compound & space group & theory & remark & net spin moment [Bohr magnetons per atom] \\
\hline
Ba9Sn4O17 & I-4 & DFT-r2SCAN & - & 0.0 \\
Sc2Zr7N10 & R-3m & DFT-r2SCAN & - & 0.0 \\
F4FrLa & Pnma, No. 62 & DFT-r2SCAN & - & 0.0 \\
Sn2Ta6W5 & P4/mmm, No. 123 & DFT-r2SCAN & - & 0.0 \\
Ba2PdSe & R-3m, No. 166 & r2SCANh & - & 0.0 \\
Ag2MgO2 & R-3m & DFT-r2SCAN & - & 0.0 \\
1T-S2V & P-3m1, No. 164 & r2SCAN+rVV10 & the magnetic order is undecided & 0.3 \\
Ni4Sr3 & P-3m1, No. 164 & r2SCAN+rVV10 & the magnetic order is undecided & 0.1 \\
CaCu2 & Imma & DFT-r2SCAN & - & 0.0 \\
NiRuW2 & Pmmn, No. 59 & DFT-r2SCAN & - & 0.0 \\
Hf6LaN9 & P-31m, No. 162 & DFT-PBEsol & - & 0.0 \\
ferroelectric LiO3Ta & - & DFT-r2SCAN & - & 0.0 \\
FO2Ta & P4/mbm, No. 127 & DFT-r2SCAN & - & 0.0 \\
F7GeIn & P-1, No. 2 & DFT-r2SCAN & - & 0.0 \\
Cr2MgPt9 & Cmmm, No. 65 & DFT-r2SCAN & - & 0.0 \\
CsCl-type NiSi & - & DFT-r2SCAN & - & 0.0 \\
Li4BiCu3Sb6S14 & P3 & DFT-r2SCAN & - & 0.0 \\
L12 Pd3Sn & Pm-3m, No. 221 & DFT-r2SCAN & - & 0.0 \\
Cu11O12 & P-1, No. 2 & r2SCAN+U+rVV10 & - & 0.0 \\
Ba2GeOs2Sc4Sn & P4/nmm, No. 129 & DFT-PBEsol & - & 0.0 \\
BOTi3 & Pmn21, No. 31 & DFT-r2SCAN & - & 0.0 \\
Ca2N3Sb & C2/m, No. 12 & r2SCAN+rVV10 & - & 0.0 \\
Co9Ge2Si & Immm, No. 71 & DFT-r2SCAN & - & 1.1 \\
tetragonal CaO3Ti & I4/mcm, No. 140 & DFT-r2SCAN & - & 0.0 \\
Cd7P16Pd & P1, No. 1 & r2SCANh & - & 0.0 \\
Ca9In2O12 & Cmcm, No. 63 & DFT-r2SCAN & - & 0.0 \\
AlAs2CdInS2Zn & P21, No. 4 & DFT-r2SCAN & - & 0.0 \\
Co2VZn & Fm-3m, No. 225 & DFT-r2SCAN & - & 0.0 \\
GeLi6Se8Si2Te2Zn & P21, No. 4 & r2SCAN+rVV10 & - & 0.0 \\
Nb10O23 & P-1 & DFT-r2SCAN & the magnetic order is undecided & 0.0 \\
AsCu7K40O16Se8 & Imm2, No. 44 & HSEsol & - & 0.0 \\
MoO3 & I23, No. 197 & DFT-r2SCAN & - & 0.0 \\